DFT results

formula & symmetry & case & observed & theory & remark & surface energy [J/m2] \\
\hline
MnZnTe2 & Pnnm & (001) surface, 8.3 Å film & - & LDA & - & 0.48 \\
YSc4N5 & C2/m & (100) surface, 4.7 Å film & - & revPBE & doubtful: it includes the strain energy of another functional's geometry & 3.07 \\
TiBi2AlO6 & R-3, No. 148 & (11-20) surface, 5.5 Å film & - & MACE-MPA-0 (machine-learned potential) & - & 0.33 \\
BiSb & R3m & (11-20) surface, 6.7 Å film & - & PET-MAD-S 1.6 (machine-learned potential) & - & 0.58 \\
TiRuO4 & P-421m, No. 113 & (100) surface, 4.7 Å film & - & PBE & - & 1.10 \\
ScVB2 & Pmn21, No. 31 & (100) surface, 7.6 Å film & - & PET-OMAD-S (machine-learned potential) & - & 2.74 \\
ordered W0.75Mo0.25 & Cmmm, No. 65 & (010) surface, 6.7 Å film & - & WC & doubtful: it includes the strain energy of another functional's geometry & 3.57 \\
L12 ScIn3 & - & (111) surface, 10.3 Å film & - & PBEsol & - & 0.73 \\
W2Mo & Cmme, No. 67 & (110) surface, 3.8 Å film & - & PET-MAD-S 1.6 (machine-learned potential) & - & 3.47 \\
m-ZrO2 & - & (010) surface, 5.2 Å film & ZrO2 (monoclinic, P21/c): mean surface energy 1.9 J/m² (surface enthalpy, derived from calorimetric data) & MACE-MPA-0+D3(BJ) (machine-learned potential) & - & 2.53 \\
NiCuAl & P3m1, No. 156 & (11-20) surface, 4.0 Å film & - & EAM (force field) & - & 1.62 \\
beta-LiAl & Fd-3m & (110) surface, 4.5 Å film & - & r²SCAN & doubtful: it includes the strain energy of another functional's geometry & 0.75 \\
PtNiAl3 & P3m1 & (11-20) surface, 6.2 Å film & - & r²SCAN & - & 1.69 \\
InGa2P3 & P3m1, No. 156 & (11-20) surface, 3.9 Å film & - & PBEsol+D3 & doubtful: it includes the strain energy of another functional's geometry & 0.77 \\
CoNiSi2 & P21, No. 4 & (100) surface, 4.5 Å film & - & PBE & - & 1.31 \\
B2 YRh & Pm-3m, No. 221 & (110) surface, 19.1 Å film & - & rev-vdW-DF2 & doubtful: it includes the strain energy of another functional's geometry & 1.50 \\
GaAlAs2 & Cm & (010) surface, 6.0 Å film & - & PET-MAD-S 1.6 (machine-learned potential) & - & 0.81 \\
A-type Y2O3 & P-3m1, No. 164 & (0001) surface, 5.9 Å film & Y2O3 (cubic, Ia-3): mean surface energy 1.66 J/m² (surface enthalpy) & LDA & - & 1.13 \\
Ga3PAsSb & Imm2, No. 44 & (100) surface, 10.1 Å film & - & LDA & - & 0.76 \\
Sr2TiSnO6 & I4/m & (100) surface, 5.7 Å film & - & SevenNet-l3i5 (machine-learned potential) & - & 0.83 \\
SnPbSi4Ge6 & Cm & (010) surface, 6.1 Å film & - & PBEsol & - & 1.00 \\
LaCu2 & P6/mmm, No. 191 & (10-11) surface, 5.3 Å film & - & PBEsol & - & 0.94 \\
ThCr2Si2-type BaPd2As2 & I4/mmm & (100) surface, 9.0 Å film & - & PET-OMAD-S (machine-learned potential) & - & 0.69 \\
rock-salt NbC & Fm-3m, No. 225 & (001) surface, 6.7 Å film & NbC (Fm-3m): mean surface energy 2.35 J/m² & PBE & - & 1.43 \\
Ga4AlAs4Sb & Cm & (010) surface, 6.1 Å film & - & MACE-MPA-0 (machine-learned potential) & - & 0.54 \\
alpha-WB & I41/amd & (110) surface, 5.5 Å film & - & SevenNet-0 (machine-learned potential) & - & 2.35 \\
LiBaBi & P-62m, No. 189 & (10-10) surface, 7.3 Å film & - & PET-OMat-S+D3(BJ) (machine-learned potential) & - & 0.66 \\
M'-type YTaO4 & - & (010) surface, 5.4 Å film & - & PBE & doubtful: it includes the strain energy of another functional's geometry & 0.55 \\
NbW3 & Cmmm, No. 65 & (010) surface, 6.7 Å film & - & PBEsol & - & 3.40 \\
BaPtSb & P-6m2, No. 187 & (11-20) surface, 9.1 Å film & - & PBEsol & - & 0.80 \\
RuTi & Pm-3m, No. 221 & (110) surface, 12.8 Å film & - & SevenNet-0 (machine-learned potential) & - & 1.61 \\
Ti3Ag & P63/mmc & (0001) surface, 4.8 Å film & - & PET-OMAD-S (machine-learned potential) & - & 1.75 \\